compound & symmetry & case & method & energy of substitution [eV] \\
\hline
Ga₂Al₃N₄P & R3m & C replacing N (site 3 of 4), sublattice concentration 1/12 & PET-OMAD-S (machine-learned potential) & 2.3 \\